Computed values

| Crystal | Space group | System | Functional | Remark | Result |
|---|---|---|---|---|---|
| α-quartz SiO2 | P3_221, no. 154 | vanadium-for-Si substitution, net magnetization 0 μB (q = +1), 1 μB (q = 0) | DD-r²SCAN | such values missed their lab check | emission bandwidth at 0 K for electron capture by a center of charge +1 0.73 eV; emission bandwidth at 0 K for hole capture by a center of charge 0 0.70 eV |
| isolated I⁰–W⁰ atom pair | - | lowest-energy state found, zero impact parameter, as a function of c.m. collision energy | scalar-relativistic PBE0 | not checked against measurements; lacks spin-orbit coupling, which matters here | distance of closest approach at 1 eV 2.044 Å; distance of closest approach at 3 eV 1.962 Å; distance of closest approach at 10 eV 1.792 Å; distance of closest approach at 30 eV 1.565 Å; distance of closest approach at 100 eV 1.273 Å |
| Mo(110)-(2×1) with 0.5 ML of O in threefold hollow sites | - | Si atom (in C3H9Si; bonded to 3 C, and to O of the surface) of reacted SiMe3Cl (split into C3H9Si (on O) and Cl (on Mo)), surface coverage 0.89 nm⁻² | r²SCAN on r²SCAN+rVV10 geometries | other products may be lower | atoms-in-molecules (AIM) charge on Si in the ground state 2.88 e; Si Bader charge (core-hole state, incl. hole charge) 2.19 e; core-hole-induced increase in the adsorbate's Bader electron count (overestimates CT) 0.42 |
| atomic Cl adsorbed on Ru(0001) precovered with 23.6 B per nm² | - | 1.02 nm² cell | rev-vdW-DF2 | the surface itself rearranges; the layer has a lower arrangement that the search missed; the search may have missed a lower arrangement of the layer | nearest surface B distance from adsorbate Cl 1.79 Å |
| the reaction H2O* + I* → HI* + OH* on Al/Ni-terminated NiAl(110) | - | - | harmonic transition-state theory on r²SCAN+rVV10//rev-vdW-DF2 | the same calculation in rev-vdW-DF2 missed its lab check on barriers | log10 k_fwd (s⁻¹ per site, unit coverages) at 200 °C -2.0; log10 k_fwd (s⁻¹ per site, unit coverages) at 300 °C 0.4; log10 k_fwd (s⁻¹ per site, unit coverages) at 400 °C 2.1; 300 °C reverse rate constant per site at unit coverages, log10(k/s⁻¹) 9.5 |
| amorphous Si3N4 with 4.3 NH2 and 4.3 NH per nm² | - | reaction [C5H7O2]* + Ru(EtCp)2 → EtCp* + [C5H7O2]Ru(EtCp) (Ru(EtCp)2 = bis(ethylcyclopentadienyl)ruthenium) at a full inhibitor layer of acetylacetone (enol) (bound by Hacac + NH2* → C5H7O2* + NH3; 3.4 per nm²), 1.16 nm² cell, gas at 10 Pa | transition-state theory on r²SCAN+rVV10 | not checked against measurements; from a constrained structure, not a true saddle; its edge-sharing tetrahedra may be unusually reactive; one patch of a glass that a learned potential made; the final products' energy is unknown; the slab has a lower form; with estimated vibrations | log10 of the net rate per site in s⁻¹ at 150 °C, for this reaction in the absence of competing ones -84.6; log10 of the net rate per site in s⁻¹ at 250 °C, for this reaction in the absence of competing ones -68.7; log10 of the net rate per site in s⁻¹ at 350 °C, for this reaction in the absence of competing ones -57.9 |
| gas-phase reaction ZrF4(NH3) → ZrF4 + NH3 | - | - | r²SCAN-D4//PBE0-D3(BJ) | not checked against measurements | bond-breaking enthalpy at 298 K 91.4 kJ/mol |
| θ-Al2O3 | - | Va_Al–Va_O complex, charge +2, spin 3/2, on the Al site with 4 O at a mean 1.77 Å and the O site with 3 Al at a mean 1.83 Å, about Cs symmetry, nucleus: O with 3 Al at 1.80 to 1.94 Å, 2.98 Å from the atom with the most spin, mean of 2 alike | HSE06 hybrid DFT | the ground state is unsure | ¹⁷O principal hyperfine coupling constant (smallest in magnitude) 13.1 MHz; intermediate-magnitude principal value of the ¹⁷O hyperfine tensor 13.6 MHz; ¹⁷O HFC principal value A_ii (greatest in magnitude) -68.8 MHz; core spin-polarisation contribution to A_iso(¹⁷O) 23.2 MHz |
| gas-phase dissociative ionization e⁻ + SiMe3(CH2Ph) → SiMe3⁺ + CH2Ph + 2 e⁻ | - | - | B2GP-PLYP-D3(BJ)//ωB97X-D3(BJ) | not checked against measurements; spin-contaminated | thermochemical threshold E_th(0 K) 9.72 eV |
| HCl attack on Ge(OH)3-OH in water with cleavage of the Ge-O bond | - | extra explicit H2O: 3, etchant: 1 mol/L, preassociated, mechanism: associative | r²SCAN-D4/SMD//B3LYP-D4 | this method missed its lab check; in ωB97M-V/SMD it lies below a neighboring minimum, so is no barrier from that side | G(TS2) − G(separated reactants) for H transfer at 25 °C 7.0 kJ/mol |
| first transition state in the aqueous cleavage of the Si-C bond of Si(OH)3-C≡CH (a cluster model of a low-k film, as made or after a plasma) by water | - | 3 further explicit waters, in pure water, associative path; at this point: Si-O forms and 2 H transfers | B3LYP-D4/C-PCM | - | d(Si–C) for the bond to the leaving group 1.872 Å; imaginary frequency (absolute value) 660 cm^-1; internuclear distance of the nascent Si–O bond 1.818 Å; forming bond–leaving group bond angle 87 deg |
| gas-phase dissociation AuMe2(PMe3)⁺ → AuMe2 + PMe3⁺ | - | - | ωB97M-V//ωB97X-D3(BJ) | not checked against measurements | dissociation energy D_0 3.09 eV |
| buckhornite (Pb2BiAuTe2S3) | - | r2SCAN-relaxed structure, a < c < b | HSE06 hybrid DFT | without dispersion, so weakly bound layers or chains may lie too far apart | G/A (ballistic) across (001) 0.00458 ×10¹⁵ S/m²; G/A (ballistic) across (100) 0.103 ×10¹⁵ S/m²; G/A (ballistic) across (010) 0.0845 ×10¹⁵ S/m²; G/A (ballistic) across (110) 0.107 ×10¹⁵ S/m²; G/A (ballistic) across (101) 0.0943 ×10¹⁵ S/m²; G/A (ballistic) across (011) 0.0516 ×10¹⁵ S/m² |
| sandwich of m-phase HfO2(010) between tungsten (110) slabs (oxygen content raised by 5.6 atoms per nm²) | - | O atom (bonded to 4 Hf at 2.12 to 2.39 Å; 3.5 Å from the defect's centre; 4.1 Å into the monoclinic HfO2(010) from the electrode's outer plane) at N on O's site (1.7 Å into the monoclinic HfO2(010) from the electrode's outer plane) in a stack | r2SCAN meta-GGA | one small model of the interface | oxygen net charge from Bader partitioning of the ground-state density -1.40 e; screening charge (electrons gained) on the core-hole atom in bands within roughly 1 eV of E_F 0.00 |
| bare Ir(111) slab | - | C atom (in CH3; bonded to 3 H, and to Ir of the surface) of reacted AlHMe2 (split into CH3Al (on Ir), H (on Ir) and CH3 (on Ir)), surface coverage 0.98 nm⁻² | r²SCAN ΔSCF on r²SCAN+rVV10 geometries | its lab check passed, but had no case like this; other products may be lower | C 1s BE (vs. E_F, one-point calibration to experiment) 282.69 eV |
| a-Ta2O5 with a surface OH coverage of 4.7 per nm² | - | reaction O-H* + Ru(EtCp)2 → O-Ru(EtCp)* + EtCpH (Ru(EtCp)2 = bis(ethylcyclopentadienyl)ruthenium) at a full inhibitor layer of bis(dimethylamino)dimethylsilane (bound by SiMe2(NMe2)2 + H* → SiC4H12N* + C2H7N; 3.1 per nm²), simulation cell cross-section 1.27 nm² | rev-vdW-DF2//r²SCAN+rVV10 | not checked against measurements; from a constrained structure, not a true saddle; one patch of a glass that a learned potential made; the slab has a lower form | transition-state energy referenced to the reactants at infinite separation 6.04 eV; reaction barrier from the adsorbed state 6.59 eV; increase in TS energy caused by the inhibitor, relative to the uninhibited surface, each at its best site 5.77 eV |